Compound; Space group; Theory; Result
BaAg2Zn3; C2/m; DFT-r2SCAN; ρλ figure of merit along the worst transport axis 51.7 ×10⁻¹⁶ Ω m²
V2NiAl; P4/mmm, No. 123; DFT-r2SCAN; ρλ figure of merit along the worst transport axis 12.6 ×10⁻¹⁶ Ω m²
Ti5IrZn4; P4/mmm, No. 123; DFT-r2SCAN; ρλ figure of merit along the worst transport axis 60.5 ×10⁻¹⁶ Ω m²
Sc6InP2S3; C2/m, No. 12; DFT-r2SCAN; ρλ figure of merit along the worst transport axis 29.4 ×10⁻¹⁶ Ω m²
Pt2Ge5; C2/c, No. 15; DFT-r2SCAN; ρλ figure of merit along the worst transport axis 55.0 ×10⁻¹⁶ Ω m²
Sr8IrPd2; C2/m; r²SCAN+rVV10; ρλ figure of merit along the worst transport axis 62.8 ×10⁻¹⁶ Ω m²
Sc6Ni2Rh; Immm, No. 71; DFT-r2SCAN; ρλ figure of merit along the worst transport axis 29.0 ×10⁻¹⁶ Ω m²
Li2ZrP2; P-3m1; DFT-r2SCAN; ρλ figure of merit along the worst transport axis 858 ×10⁻¹⁶ Ω m²
Ni2Rh4Pt3; C2/m, No. 12; DFT-r2SCAN; "ρλ figure of merit along the worst transport axis 9.40 ×10⁻¹⁶ Ω m²; charge-current spin polarization P_j -18 %"
Ba6Au3Sb; P21/m, No. 11; DFT-r2SCAN; ρλ figure of merit along the worst transport axis 84.0 ×10⁻¹⁶ Ω m²
PaSc2Co2; Immm, No. 71; DFT-r2SCAN; ρλ figure of merit along the worst transport axis 38.6 ×10⁻¹⁶ Ω m²
PdF4; Cmce, No. 64; r²SCAN+rVV10; ρλ figure of merit along the worst transport axis 237 ×10⁻¹⁶ Ω m²